Calculated properties

TaVO4 in No. 18, (011)-oriented surface by the study of adsorption in HSE06 (starting from r2SCAN+rVV10's structures) => H adsorption energy (HSE06) 0.19 eV
Ta3Ru12Ga10Ge in No. 65, (010)-oriented surface by the study of adsorption in HSE06 (starting from r2SCAN's structures) => H adsorption energy (HSE06) -0.23 eV, HSE06 adsorption energy of CO -0.14 eV, HSE06 adsorption energy difference E_ads(H) − E_ads(CO) -0.08 eV